the gas-phase conversion of MoI$_{4}$ to Mo(SiCl$_{3}$)I$_{3}$ via silylation by SiHCl$_{3}$ with release of HI was studied in ωB97X-D3(BJ), where its length of the reacting Mo–I bond in the first reactant equals 2.53 Å, its MBO of the reacting Mo–I bond in reactant 1 equals 1.28, its Hirshfeld charge q_Mo in reactant 1 equals 0.34 e, its second reactant's reacting H–Si bond length equals 1.47 Å and its H-Si Mayer BO (reacting bond, reactant 2) equals 0.94. the activated complex through which MoO$_{2}$I$_{2}$ and SiCl$_{4}$ exchange ligands in the gas phase to form MoO$_{2}$ClI and SiCl$_{3}$I (singlet pathway) was studied in ωB97X-D3(BJ), where its breaking Mo–I bond length equals 2.73 Å, its Mayer bond order (MBO) of the Mo–I bond being broken equals 0.76, its breaking Si–Cl bond length equals 2.28 Å, its Mayer bond order (MBO) of the Si–Cl bond being broken equals 0.72, its length of the forming Mo–Cl bond equals 2.54 Å and its Mayer bond order (MBO) of the Mo–Cl bond being formed equals 0.54. Within ωB97X-D3(BJ), the reactant adduct in the vapor-phase protolysis step MoI$_{4}$ + CH$_{3}$OH → Mo(CH$_{3}$O)I$_{3}$ + HI (triplet state) is found to have a Mo–I separation for the bond that undergoes scission in the reaction of 2.58 Å, a Mayer bond order of the Mo–I bond broken in the reaction of 1.15, a H–O separation for the bond that undergoes scission in the reaction of 0.97 Å, a Mayer bond order of the H–O bond broken in the reaction of 0.93, a separation of the molybdenum and oxygen atoms between which the reaction forms a bond of 2.28 Å and a Mo-O MBO (bond formed on reaction) of 0.27. the gas-phase protolysis MoHCp2I + HI → MoCp2I2 + H2 was studied in ωB97X-D3(BJ), where its interatomic distance R(Mo-I) of the newly created bond in the first product equals 2.76 Å, its Mayer bond order between the newly bonded Mo and I atoms in the first product equals 0.99, its Hirshfeld charge q(Mo) in the first product equals 0.42 e, its H–H bond distance (new bond, second product) equals 0.76 Å and its Mayer bond order of the new H-H bond in the second product equals 1.00. Within ωB97X-D3(BJ), the gas-phase insertion MoI4 + SiF2 → Mo(SiF2I)I3 is found to have a r_Mo–I (broken bond, product geometry) of 4.01 Å, a Mayer bond order (MBO) of the cleaved Mo–I bond in the product of 0.08, a Mo-Si distance in the product (new bond) of 2.42 Å, a MBO of the newly formed Mo–Si bond in the product of 1.00, a Si-I distance in the product (new bond) of 2.41 Å and a MBO of the newly formed Si–I bond in the product of 1.14. the activated complex through which MoO$_{2}$I$_{2}$ and BCl$_{3}$ exchange ligands in the gas phase to form MoO$_{2}$ClI and BCl$_{2}$I (step 1 of the 2-step singlet mechanism) was studied in ωB97X-D3(BJ), where its Mo–I separation for the bond that undergoes scission in the reaction equals 2.68 Å, its Mayer bond order of the Mo–I bond broken in the reaction equals 0.88, its B–Cl separation for the bond that undergoes scission in the reaction equals 1.86 Å, its Mayer bond order of the B–Cl bond broken in the reaction equals 0.96, its separation of the molybdenum and chlorine atoms between which the reaction forms a bond equals 2.72 Å and its Mo-Cl MBO (bond formed on reaction) equals 0.40.